Computed values

crystal; symmetry; case; functional; remark; result; experiment
rhombohedral hafnium zirconium nitride (Hf2Zr2N3); R3m; +1.6% uniaxial strain along [0001]; PET-MAD-S 1.6 (machine-learned potential); -; "energy difference ΔE with respect to the unstrained lattice 3.137 meV atom⁻¹; uniaxial normal stress (compression negative) 4.680 GPa"; -
triclinic C4H12F4O2Te2Sn2; P-1; -; SevenNet-0+D3(BJ) (machine-learned potential); -; atomic volume 13 A^3/atom; -
tetragonal intermetallic TiW2Mn; P4/nmm; -; SevenNet-l3i5 (machine-learned potential); without LO-TO splitting; highest Γ-point phonon frequency 244 cm-1; -
Nb4Cr2IrRh; P4/mmm; -; r2SCAN; -; average DOS within approximately ±0.2 eV of the Fermi level 0.646 states/eV per atom; -
tetragonal intermetallic Ti3Ga2; P4/mbm; -; r2SCAN; -; atomic volume 16 A^3/atom; -
orthorhombic Al4Ga2P3Sb3; Pmm2; -; TASK; -; theoretical bandgap 1.3 eV; -
rhombohedral intermetallic PtPd3Ga4; R3; -; SevenNet-l3i5 (machine-learned potential); -; lowest zone-centre optic mode frequency (negative when imaginary) 71.82 cm-1; -
trigonal bismuth telluride (Bi2Te3); P-3m1; -1% biaxial strain in the (0001) plane; GLLB-SC; -; hole effective mass mh* harmonically averaged over directions 0.506 m₀; unstrained Bi2Te3 (R-3m): hole mass 0.2 m_e (300 K)
triclinic Zr2HfS5Te; P1; P1 order with 56% unlike pairs; HSE06+D3; -; theoretical bandgap 1.4 eV; -
FeCo2Pt4Ni; P2/m; +0.5% biaxial strain in the (100) plane; PBEsol; -; magnetization M 1.1 μB per atom; -
orthorhombic copper cobalt selenide (Cu2CoSe3); Pmmn; -; SCAN; -; average DOS within approximately ±0.4 eV of the Fermi level 0.490 states/eV per atom; -
tetragonal Sn2Ge2SSe3; I4/mmm; -; PBEsol; -; lowest zone-centre optic mode frequency (negative when imaginary) -122.3 cm-1; -
rhombohedral Ga4HgP4Te; R3m; -; r2SCAN; -; average DOS within approximately ±0.2 eV of the Fermi level 0.039 states/eV per atom; -
Tl2Al2Se3S; Pm; -; PBEsol; doubtful; "cell parameter a 6.462 angstrom; unit-cell parameter c 6.935 angstrom; conventional unit-cell parameter β 117.8 degrees"; -
monoclinic Sc3SiSe2; C2/c; -; r2SCAN; -; atomic volume 21 A^3/atom; -
ZrGaNi6; P4/mmm; -; r2SCAN+rVV10; -; atomic volume 12 A^3/atom; -